DFT results

rhombohedral F4RbY (space group #166) / DFT (PBEsol) / elastic constant C33 79.94 GPa / elastic constant C44 27.47 GPa / Poisson's ratio (Hill average) 0.288 / longitudinal speed of sound in a polycrystal 4.675 km/s / transverse speed of sound in a polycrystal 2.551 km/s / elastic Debye temperature 331.4 K
rhombohedral LaOF (space group R-3m) / DFT (PBE) / elastic constant C33 156.3 GPa / elastic constant C44 53.58 GPa / Poisson's ratio (Hill average) 0.299 / longitudinal speed of sound in a polycrystal 5.378 km/s / transverse speed of sound in a polycrystal 2.878 km/s / elastic Debye temperature 378.6 K
InAl2As2Bi (space group P3m1) / DFT (LDA) / elastic constant C33 104.4 GPa / elastic constant C44 20.27 GPa / Poisson's ratio (Hill average) 0.312 / longitudinal speed of sound in a polycrystal 3.947 km/s / transverse speed of sound in a polycrystal 2.061 km/s / elastic Debye temperature 229.9 K
tetragonal O3W (space group #129) / DFT (PBEsol) / elastic constant C33 248.8 GPa / elastic constant C44 59.80 GPa / Poisson's ratio (Hill average) 0.272 / longitudinal speed of sound in a polycrystal 6.836 km/s / transverse speed of sound in a polycrystal 3.826 km/s / elastic Debye temperature 526.8 K [experiment: O3W (phase not stated): Debye temperature = 380 K (1 to 55 K, calorimetric, heat capacity)]
tetragonal C2PbSi (space group #122), lattice fixed to that of SnSiC2 / DFT (PBE) / elastic constant C33 291.1 GPa / elastic constant C44 159.1 GPa / Poisson's ratio (Hill average) 0.246 / longitudinal speed of sound in a polycrystal 6.489 km/s / transverse speed of sound in a polycrystal 3.767 km/s / elastic Debye temperature 527.8 K
trigonal N2WZr (space group #164) / DFT (PBEsol) / elastic constant C33 728.1 GPa / elastic constant C44 239.8 GPa / Poisson's ratio (Hill average) 0.256 / longitudinal speed of sound in a polycrystal 6.979 km/s / transverse speed of sound in a polycrystal 3.997 km/s / elastic Debye temperature 597.1 K
tetragonal SbSeTh (space group #129), lattice fixed to that of ThSbTe / DFT (r2SCAN) / elastic constant C33 93.44 GPa / elastic constant C44 27.50 GPa / Poisson's ratio (Hill average) 0.272 / longitudinal speed of sound in a polycrystal 3.231 km/s / transverse speed of sound in a polycrystal 1.809 km/s / elastic Debye temperature 192.3 K
ZrGeO4 (space group I41/a) / DFT (PBE) / elastic constant C33 276.9 GPa / elastic constant C44 65.69 GPa